{"compound": "gaseous LaF", "system": "name: lanthanum monofluoride", "method": "B2GP-PLYP-D3(BJ)//ωB97X-D3(BJ)", "remark": "not a one-electron transition, so may not be a spectrum's first strong band", "VIE [eV]": 5.65}
{"compound": "gaseous [CuCl]2", "system": "name: copper monochloride dimer", "method": "PBE0-D3(BJ)//ωB97X-D3(BJ)", "VIE [eV]": 8.99}
{"compound": "gaseous Si(OH)3(OMe)", "system": "name: trihydroxy(methoxy)silane", "method": "PBE0-D3(BJ)//ωB97X-D3(BJ)", "remark": "not checked against measurements", "VIE [eV]": 10.64, "IE_ad [eV]": 9.73}
{"compound": "gaseous SnHBr3", "system": "name: tribromohydridotin", "method": "r2SCAN-D4//ωB97X-D3(BJ)", "remark": "not checked against measurements", "VIE [eV]": 10.12, "IE_ad [eV]": 9.93, "EA_vert [eV]": 0.88, "adiabatic electron affinity (EA_a) [eV]": 2.21, "anion vertical electron detachment energy (VEDE) [eV]": 3.15}
{"compound": "gaseous IrF2", "system": "name: iridium difluoride", "method": "ωB97M-V//ωB97X-D3(BJ)", "remark": "not checked against measurements", "VIE [eV]": 10.76, "IE_ad [eV]": 10.70, "adiabatic electron affinity (EA_a) [eV]": 2.50}
{"compound": "gaseous C2H3F", "system": "name: fluoroethylene", "method": "PBE0-D3(BJ)//ωB97X-D3(BJ)", "VIE [eV]": 10.42, "IE_ad [eV]": 10.05}
{"compound": "gaseous V(CF3)Cl3", "system": "name: trichloro(trifluoromethyl)vanadium", "method": "r2SCAN-D4//ωB97X-D3(BJ)", "remark": "not checked against measurements", "VIE [eV]": 9.11, "IE_ad [eV]": 8.96, "EA_vert [eV]": 3.12, "adiabatic electron affinity (EA_a) [eV]": 3.67, "anion vertical electron detachment energy (VEDE) [eV]": 4.04}
{"compound": "gaseous [AlH3]2", "system": "name: aluminium trihydride dimer", "method": "CCSD(T)//ωB97X-D3(BJ)", "VIE [eV]": 11.29, "IE_ad [eV]": 9.75}
{"compound": "gaseous HfH", "system": "name: hafnium monohydride", "method": "PBE0-D3(BJ)//ωB97X-D3(BJ)", "remark": "not checked against measurements; includes a large, rough spin-orbit shift", "VIE [eV]": 6.80, "IE_ad [eV]": 6.74}
{"compound": "gaseous AlHEt", "system": "name: ethylhydridoaluminium", "method": "r2SCAN-D4//ωB97X-D3(BJ)", "remark": "not checked against measurements", "VIE [eV]": 7.40, "EA_vert [eV]": 0.52, "adiabatic electron affinity (EA_a) [eV]": 0.85, "anion vertical electron detachment energy (VEDE) [eV]": 1.08}
{"compound": "gaseous C2HF3", "system": "name: trifluoroethylene", "method": "PBE0-D3(BJ)//ωB97X-D3(BJ)", "VIE [eV]": 10.32, "IE_ad [eV]": 9.76}
{"compound": "gaseous Te(OH)(OiPr)", "system": "name: hydroxo(isopropoxo)tellurium", "method": "r2SCAN-D4//ωB97X-D3(BJ)", "remark": "not checked against measurements", "VIE [eV]": 8.07, "IE_ad [eV]": 7.72, "adiabatic electron affinity (EA_a) [eV]": 1.27, "anion vertical electron detachment energy (VEDE) [eV]": 2.55}
{"compound": "gaseous Mo(EtCp)", "system": "name: (ethylcyclopentadienyl)molybdenum", "method": "B2GP-PLYP-D3(BJ)//ωB97X-D3(BJ)", "VIE [eV]": 5.89}
{"compound": "gaseous GeMe2(OH)2", "system": "name: dihydroxydimethylgermane", "method": "r2SCAN-D4//ωB97X-D3(BJ)", "remark": "not checked against measurements", "VIE [eV]": 9.82, "IE_ad [eV]": 9.23}
{"compound": "gaseous RhBr3", "system": "name: rhodium tribromide", "method": "B2GP-PLYP-D3(BJ)//ωB97X-D3(BJ)", "remark": "not checked against measurements; a ground state's spin is unsure; spin-contaminated; an electronic state is unsure", "VIE [eV]": 9.91}
{"compound": "gaseous WFCl3", "system": "name: trichlorofluorotungsten", "method": "B2GP-PLYP-D3(BJ)//ωB97X-D3(BJ)", "remark": "not checked against measurements", "VIE [eV]": 8.33, "IE_ad [eV]": 8.08, "adiabatic electron affinity (EA_a) [eV]": 2.17, "anion vertical electron detachment energy (VEDE) [eV]": 3.31}
{"compound": "gaseous WO2(NH2)", "system": "name: amidodioxotungsten", "method": "ωB97M-V//ωB97X-D3(BJ)", "remark": "not checked against measurements", "VIE [eV]": 9.32, "IE_ad [eV]": 8.76, "EA_vert [eV]": 1.75, "adiabatic electron affinity (EA_a) [eV]": 1.89, "anion vertical electron detachment energy (VEDE) [eV]": 1.99}
{"compound": "gaseous AlMe(NMe3)", "system": "name: methyl(trimethylamine)aluminium", "method": "CCSD(T)//ωB97X-D3(BJ)", "remark": "not checked against measurements", "VIE [eV]": 6.40, "IE_ad [eV]": 6.02}
{"compound": "gaseous ZrF(NMe2)", "system": "name: (dimethylamido)fluorozirconium", "method": "r2SCAN-D4//ωB97X-D3(BJ)", "remark": "not checked against measurements; a ground state's spin is unsure", "VIE [eV]": 6.36, "IE_ad [eV]": 6.05, "EA_vert [eV]": 0.49, "adiabatic electron affinity (EA_a) [eV]": 0.56}
{"compound": "gaseous ZrO", "system": "name: zirconium monoxide", "method": "B2GP-PLYP-D3(BJ)//ωB97X-D3(BJ)", "remark": "not checked against measurements; a ground state's spin is unsure; not a one-electron transition, so may not be a spectrum's first strong band", "VIE [eV]": 6.75}
{"compound": "gaseous Zr(OH)2", "system": "name: dihydroxozirconium", "method": "ωB97M-V//ωB97X-D3(BJ)", "remark": "not checked against measurements; a ground state's spin is unsure; not a one-electron transition, so may not be a spectrum's first strong band", "VIE [eV]": 6.29}
{"compound": "gaseous Sn(CH2SiMe3)Cl3", "system": "name: trichloro(trimethylsilylmethyl)tin", "method": "B2GP-PLYP-D3(BJ)//ωB97X-D3(BJ)", "remark": "not checked against measurements", "VIE [eV]": 10.33, "EA_vert [eV]": 0.36, "adiabatic electron affinity (EA_a) [eV]": 1.75, "anion vertical electron detachment energy (VEDE) [eV]": 3.28}
{"compound": "gaseous Ir(chd)", "system": "name: (1,3-cyclohexadiene)iridium", "method": "B2GP-PLYP-D3(BJ)//ωB97X-D3(BJ)", "remark": "not checked against measurements", "VIE [eV]": 6.15, "IE_ad [eV]": 5.98, "EA_vert [eV]": 0.48, "adiabatic electron affinity (EA_a) [eV]": 0.65, "anion vertical electron detachment energy (VEDE) [eV]": 0.72}
{"compound": "gaseous LaCl2(NHMe)", "system": "name: dichloro(methylamido)lanthanum", "method": "B2GP-PLYP-D3(BJ)//ωB97X-D3(BJ)", "remark": "not checked against measurements", "VIE [eV]": 8.91, "IE_ad [eV]": 8.00, "EA_vert [eV]": 0.85, "adiabatic electron affinity (EA_a) [eV]": 0.93, "anion vertical electron detachment energy (VEDE) [eV]": 1.06}
{"compound": "gaseous SeMe(CF3)", "system": "name: methyl(trifluoromethyl)selenium", "method": "r2SCAN-D4//ωB97X-D3(BJ)", "remark": "this method's mean absolute error is over its lab check's limit", "VIE [eV]": 9.29}
{"compound": "gaseous WHF5", "system": "name: pentafluorohydridotungsten", "method": "CCSD(T)//ωB97X-D3(BJ)", "remark": "not checked against measurements", "VIE [eV]": 12.96, "adiabatic ionisation potential (AIP) for forming the rearranged cation [eV]": 8.92, "EA_vert [eV]": 2.20, "adiabatic electron affinity (EA_a) [eV]": 3.16, "anion vertical electron detachment energy (VEDE) [eV]": 3.70}
{"compound": "gaseous MoCl4(PMe3)", "system": "name: tetrachloro(trimethylphosphine)molybdenum", "method": "ωB97M-V//ωB97X-D3(BJ)", "remark": "not checked against measurements", "VIE [eV]": 8.35, "IE_ad [eV]": 8.17, "EA_vert [eV]": 1.94, "adiabatic electron affinity (EA_a) [eV]": 2.83, "anion vertical electron detachment energy (VEDE) [eV]": 3.36}
{"compound": "gaseous NbMe3", "system": "name: trimethylniobium", "method": "ωB97M-V//ωB97X-D3(BJ)", "remark": "not checked against measurements", "VIE [eV]": 6.95, "IE_ad [eV]": 6.40, "EA_vert [eV]": 0.37, "adiabatic electron affinity (EA_a) [eV]": 0.71, "anion vertical electron detachment energy (VEDE) [eV]": 0.90}
{"compound": "gaseous GaMe2(StBu)", "system": "name: (tert-butanethiolato)dimethylgallium", "method": "B2GP-PLYP-D3(BJ)//ωB97X-D3(BJ)", "remark": "not checked against measurements", "VIE [eV]": 8.60, "IE_ad [eV]": 8.06, "adiabatic electron affinity (EA_a) [eV]": 0.14, "anion vertical electron detachment energy (VEDE) [eV]": 1.19}
{"compound": "gaseous IrCp(py)", "system": "name: (cyclopentadienyl)(pyridine)iridium", "method": "B2GP-PLYP-D3(BJ)//ωB97X-D3(BJ)", "remark": "not checked against measurements", "VIE [eV]": 7.42, "adiabatic ionisation potential (AIP) for forming the rearranged cation [eV]": 6.75}
{"compound": "gaseous Ni(OAc)2", "system": "name: bis(acetato)nickel", "method": "ωB97M-V//ωB97X-D3(BJ)", "remark": "not checked against measurements; a ground state's spin is unsure", "VIE [eV]": 10.15, "IE_ad [eV]": 9.06, "EA_vert [eV]": 0.74, "adiabatic electron affinity (EA_a) [eV]": 1.61}
{"compound": "gaseous SnF4(PH3)", "system": "name: tetrafluoro(phosphine)tin", "method": "r2SCAN-D4//ωB97X-D3(BJ)", "remark": "not checked against measurements", "VIE [eV]": 11.46, "adiabatic ionization energy (AIE) with the cation as a loose complex of fragments [eV]": 9.85, "EA_vert [eV]": 0.72, "adiabatic EA (anion relaxes to weakly associated fragments) [eV]": 2.11, "vertical detachment energy (VDE) of the anion as a loosely bound fragment complex [eV]": 4.09}